First-principles data

Within r2SCAN molecular dynamics, one impact of a neutral 25 eV H atom on amorphous Si3N4 with NH2 and NH (rearranged configuration) (incidence along the normal, b = 0.60 Å to H at height 0.7 Å above the top and b = 0.66 Å to N at the top, aimed 0.1 Å from the highest Si atom, slab at 0 K, depths referenced to the host's highest atom, positive below, negative above) (remark: one trajectory, not a mean; a learned potential made the glass) is found to have a projectile nearest-neighbour distance after 5.9 fs of 0.98 Å, a projectile nearest-neighbour distance after 7 fs of 1.00 Å, a projectile nearest-neighbour distance after 11.2 fs of 1.16 Å, a projectile nearest-neighbour distance after 15.5 fs of 0.79 Å, a projectile nearest-neighbour distance after 15.7 fs of 0.77 Å and a projectile nearest-neighbour distance after 18.1 fs of 1.91 Å.
Within r2SCAN molecular dynamics, one impact of a neutral 25 eV Ne atom on bare Mo(110) (incident along the normal, aimed at a point 0.1 Å from the highest Mo atom, on a line that passes 0.10 Å from Mo at the top and 1.47 Å from Mo 2.1 Å below the top, slab at 0 K, depths below the host's highest atom, negative above it) (remark: one trajectory, not a mean) is found to have a projectile nearest-neighbour distance after 0.8 fs of 3.72 Å, a projectile nearest-neighbour distance after 5 fs of 3.07 Å, a projectile nearest-neighbour distance after 9.3 fs of 2.42 Å, a projectile nearest-neighbour distance after 13.5 fs of 1.78 Å, a projectile nearest-neighbour distance after 18.4 fs of 1.30 Å and a projectile nearest-neighbour distance after 22.1 fs of 1.57 Å.
Within r2SCAN molecular dynamics, one impact of a neutral 5 eV F atom on SiO2 (amorphous, 1.4 free OH/nm²) (incident along the normal, aimed at a point 0.1 Å from the highest Si atom, on a line that passes 1.28 Å from O at the top and 1.96 Å from H 0.1 Å above the top, slab at 0 K, depths below the host's highest atom, negative above it) (remark: one trajectory, not a mean; a learned potential made the glass) is found to have a projectile nearest-neighbour distance after 1.3 fs of 2.87 Å, a projectile nearest-neighbour distance after 9.9 fs of 2.31 Å, a projectile nearest-neighbour distance after 18.5 fs of 1.82 Å, a projectile nearest-neighbour distance after 28 fs of 1.66 Å, a projectile nearest-neighbour distance after 34 fs of 1.43 Å and a projectile nearest-neighbour distance after 47.5 fs of 1.79 Å.
One impact of a neutral 25 eV Cl atom on bare TiN(100) slab (along the normal, targeting a point 0.1 Å from the highest Ti, on a line 0.10 Å from Ti 0.2 Å under the top and 0.10 Å from N 2.2 Å under the top, slab at 0 K, depths under the host's highest atom (negative = above)) was studied in r2SCAN molecular dynamics (remark: one trajectory, not a mean), where its projectile nearest-neighbour distance after 44.7 fs equals 3.13 Å.